Simulation summary

MnFe₂Pd₂Ni₇ (space group P4̄m2), Au_Pd defect, 1 in 8 by PET-OMat-S (machine-learned potential) -> ΔE_sub 0.29 eV
ordered ZnSnP₀.₅As₁.₅ (space group C2), Si_P defect, 1 in 4 by r2SCAN meta-GGA -> ΔE_sub 1.47 eV
ordered MoVS₁.₅Se₂.₅ (space group Pm), Ta_V defect (site 2 of 2), 1 in 4 by BEEF-vdW (remark: doubtful: it includes the strain energy of another functional's geometry) -> ΔE_sub -0.39 eV
La₄GePTe₂ (space group P2/m), S_P defect, 1 in 4 by SevenNet-l3i5 (machine-learned potential) -> ΔE_sub -0.94 eV
Nb₂Te (space group C2/m), I_Te defect (site 2 of 2), 1 in 12 by SevenNet-l3i5 (machine-learned potential) -> ΔE_sub 0.70 eV
MoSeTe (space group Imm2), Bi substituting for Se (site 2 of 2), 1 in 8 by DFT-LDA (remark: doubtful: it includes the strain energy of another functional's geometry) -> ΔE_sub 2.12 eV
LiCuAl₂Se₄ (space group I4̄), Zn_Li defect, 1 in 8 by PET-OMAD-S (machine-learned potential) -> ΔE_sub 1.40 eV
RbKNaSb (space group P3̄m1), Bi_Sb defect, 1 in 8 by r²SCAN+D4+SOC -> ΔE_sub 0.26 eV
TiAu₄ (space group C2/m), Ni_Au defect, 1 in 24 by r2SCAN meta-GGA -> ΔE_sub -0.08 eV
CuZn2GaTe4 (space group I-42m), Bi substituting for Te, 1 in 16 by GGA-PBEsol -> ΔE_sub 1.44 eV
Mn₄Co₃ (space group R3̄), Cd_Mn defect (next to 6 Co and 2 Mn), 1 in 16 by GGA-PBEsol (remark: doubtful) -> ΔE_sub 1.00 eV
La₄Ge₂As (space group I4̄2d), Sb_As defect, 1 in 4 by r2SCAN meta-GGA -> ΔE_sub 0.59 eV
BaAu₆Si₈ (space group R3̄), Ga_Si defect (6-fold site), 1 in 16 by HSE06 hybrid DFT -> ΔE_sub 0.15 eV
ScAg2In (space group Fm-3m), Zn substituting for Ag, 1 in 16 by r²SCAN+SOC (remark: doubtful: it includes the strain energy of another functional's geometry) -> ΔE_sub -0.02 eV
stannite Cu2ZnGeSe4 (space group I-42m), Si substituting for Se, 1 in 16 by PET-OMAD-S (machine-learned potential) -> ΔE_sub 1.92 eV
ordered In₀.₁₂₅Ga₀.₈₇₅Sb (space group Cm), Bi_Sb defect (site 8 of 8), 1 in 24 by SevenNet-0 (machine-learned potential) -> ΔE_sub 0.32 eV
AuO (space group I4₁/a), S_O defect, 1 in 16 by r2SCAN meta-GGA -> ΔE_sub 0.21 eV
ZrAuGaSn (space group Pmmm), Zn_Ga defect, 1 in 8 by MACE-MPA-0 (machine-learned potential) -> ΔE_sub 0.19 eV
Ba₈Bi₅Te (space group I4̄), P_Bi defect (site 2 of 2), 1 in 10 by r²SCAN+rVV10 (remark: doubtful: it includes the strain energy of another functional's geometry) -> ΔE_sub 0.10 eV
kesterite CZGeS, Pd_Zn defect, 1 in 5 by SevenNet-l3i5 (machine-learned potential) -> ΔE_sub 1.49 eV
MnNi₃S₄ (space group P4̄3m), Cr_Mn defect, 1 in 4 by HSE06 hybrid DFT (remark: doubtful: it includes the strain energy of another functional's geometry) -> ΔE_sub -1.04 eV
Mo5B2P (space group Fmmm), As substituting for P, 1 in 4 by GGA-PBEsol -> ΔE_sub 1.24 eV
ordered ZnS₀.₂Se₀.₄Te₀.₄ (space group Cm), As_Se defect (site 1 of 2), 1 in 6 by GGA-PBEsol -> ΔE_sub 1.73 eV
tetragonal YC2 (space group I4/mmm), Si substituting for C, 1 in 16 by SCAN+rVV10 (remark: doubtful: it includes the strain energy of another functional's geometry) -> ΔE_sub 1.88 eV